alpha-Al2O3 (space group R-3c), Rh on Al's site, in its lowest form at each charge by DD-r2SCAN (remark: the supercell may bias an open shell's anisotropy; not checked against measurements) → minimum eigenvalue of the elastic dipole tensor P(q = +1), electron chemical potential at the VBM (positive for a defect that expands the host) 6.3 eV, middle eigenvalue of the elastic dipole tensor, charge state +1, E_F at the valence band maximum (positive for lattice expansion) 6.3 eV, largest principal elastic dipole component, q = +1, Fermi level referenced to and set at the VBM (positive sign for lattice dilation) 13.7 eV
zinc-blende SiGe (space group F4̄3m, #216), Pd substitutional on Si, chemically ordered alloy, most stable configuration at every charge state by r2SCAN (remark: not checked against measurements) → minimum eigenvalue of the elastic dipole tensor P(q = +1), electron chemical potential at the VBM (positive for a defect that expands the host) -2.4 eV, middle eigenvalue of the elastic dipole tensor, charge state +1, E_F at the valence band maximum (positive for lattice expansion) -1.4 eV, largest principal elastic dipole component, q = +1, Fermi level referenced to and set at the VBM (positive sign for lattice dilation) 6.4 eV